Computed values

Formula, Space group, experimental value, Functional, Result
caesium hexafluorotitanate (Cs2TiF6), No. 164, density 4.1 g/cm³, DFT (PBE), density ρ 3.95 g/cm^3; decomposition energy ΔE_d (compound minus competing phases) -75 meV atom⁻¹; crystal binding energy relative to isolated atoms 4.80 eV atom⁻¹
cation-ordered wurtzite Zn3WN4, -, -, DFT (r2SCAN), density ρ 7.43 g/cm^3; decomposition energy ΔE_d (compound minus competing phases) -188 meV atom⁻¹; crystal binding energy relative to isolated atoms 4.36 eV atom⁻¹
Ba2Be2HfO6, C222, -, DFT (r2SCAN), density ρ 6.18 g/cm^3; decomposition energy ΔE_d (compound minus competing phases) 37 meV atom⁻¹; crystal binding energy relative to isolated atoms 6.41 eV atom⁻¹
TlPaS3, Fd-3m, -, r2SCAN+rVV10, density ρ 5.72 g/cm^3; decomposition energy ΔE_d (compound minus competing phases) 97 meV atom⁻¹; crystal binding energy relative to isolated atoms 4.98 eV atom⁻¹
Sr5Ni2Sn, I4/mcm, -, DFT (r2SCAN), density ρ 4.29 g/cm^3; decomposition energy ΔE_d (compound minus competing phases) 91 meV atom⁻¹; crystal binding energy relative to isolated atoms 2.90 eV atom⁻¹; DOS(E_F) 0.49 per eV per atom
NiPS, No. 14, -, DFT (r2SCAN), density ρ 4.35 g/cm^3; decomposition energy ΔE_d (compound minus competing phases) 28 meV atom⁻¹; crystal binding energy relative to isolated atoms 4.09 eV atom⁻¹
Ag2NiPdF6, No. 148, -, DFT (r2SCAN), density ρ 6.33 g/cm^3; decomposition energy ΔE_d (compound minus competing phases) 4 meV atom⁻¹; crystal binding energy relative to isolated atoms 3.55 eV atom⁻¹
CaNbVO6, No. 8, -, DFT (r2SCAN), density ρ 3.98 g/cm^3; decomposition energy ΔE_d (compound minus competing phases) 29 meV atom⁻¹; crystal binding energy relative to isolated atoms 6.31 eV atom⁻¹
CsLiMoP2, No. 119, -, hybrid DFT (HSE06), density ρ 4.03 g/cm^3
antimony(III) fluoride (SbF3), No. 160, SbF3 (Ama2): density 4.38 g/cm³, r2SCAN+D3, density ρ 4.56 g/cm^3; decomposition energy ΔE_d (compound minus competing phases) 7 meV atom⁻¹
ZrCu4Ag, No. 216, -, DFT (r2SCAN), density ρ 9.03 g/cm^3; decomposition energy ΔE_d (compound minus competing phases) -23 meV atom⁻¹; crystal binding energy relative to isolated atoms 4.18 eV atom⁻¹; DOS(E_F) 0.61 per eV per atom
K4Cu4AlF15, No. 11, -, DFT (r2SCAN), density ρ 3.77 g/cm^3; decomposition energy ΔE_d (compound minus competing phases) 19 meV atom⁻¹; crystal binding energy relative to isolated atoms 4.11 eV atom⁻¹
Ba2Cu4Th3S10, No. 42, -, DFT (r2SCAN), density ρ 6.20 g/cm^3; decomposition energy ΔE_d (compound minus competing phases) 32 meV atom⁻¹; crystal binding energy relative to isolated atoms 5.23 eV atom⁻¹
Mn3Ti3O8, No. 12, -, r2SCAN+U, density ρ 4.45 g/cm^3; decomposition energy ΔE_d (compound minus competing phases) 20 meV atom⁻¹
Eu3Bi2Te2S4, No. 166, -, r2SCAN+rVV10, density ρ 6.71 g/cm^3; decomposition energy ΔE_d (compound minus competing phases) 19 meV atom⁻¹; crystal binding energy relative to isolated atoms 4.19 eV atom⁻¹; DOS(E_F) 0.15 per eV per atom
YAsS, P4/nmm, -, DFT (r2SCAN), density ρ 5.25 g/cm^3; decomposition energy ΔE_d (compound minus competing phases) 18 meV atom⁻¹; crystal binding energy relative to isolated atoms 5.10 eV atom⁻¹; DOS(E_F) 0.07 per eV per atom
MnNi4Al, Cmcm, -, DFT (PBE), density ρ 7.59 g/cm^3; decomposition energy ΔE_d (compound minus competing phases) 31 meV atom⁻¹; crystal binding energy relative to isolated atoms 4.70 eV atom⁻¹; DOS(E_F) 0.64 per eV per atom
ScIn9, C2/m, -, DFT (r2SCAN), density ρ 7.15 g/cm^3; crystal binding energy relative to isolated atoms 2.71 eV atom⁻¹; DOS(E_F) 0.43 per eV per atom
SrZnOSe, No. 160, -, r2SCAN+rVV10, density ρ 5.01 g/cm^3; crystal binding energy relative to isolated atoms 4.31 eV atom⁻¹
CsFeF4, No. 123, -, r2SCAN+U, density ρ 4.31 g/cm^3; decomposition energy ΔE_d (compound minus competing phases) -12 meV atom⁻¹
SrNiPd4Sb3, Cmcm, -, DFT (r2SCAN), density ρ 8.43 g/cm^3; decomposition energy ΔE_d (compound minus competing phases) 35 meV atom⁻¹; crystal binding energy relative to isolated atoms 3.96 eV atom⁻¹; DOS(E_F) 0.41 per eV per atom
Mn3O5, No. 12, -, r2SCAN+U, density ρ 4.49 g/cm^3; decomposition energy ΔE_d (compound minus competing phases) 97 meV atom⁻¹; DOS(E_F) 0.13 per eV per atom
La3NiGe5, No. 155, -, DFT (r2SCAN), density ρ 6.83 g/cm^3; decomposition energy ΔE_d (compound minus competing phases) 28 meV atom⁻¹; crystal binding energy relative to isolated atoms 4.81 eV atom⁻¹; DOS(E_F) 0.41 per eV per atom
Eu2PO3N, P-1, -, r2SCAN+rVV10, density ρ 6.85 g/cm^3; decomposition energy ΔE_d (compound minus competing phases) 73 meV atom⁻¹; crystal binding energy relative to isolated atoms 5.68 eV atom⁻¹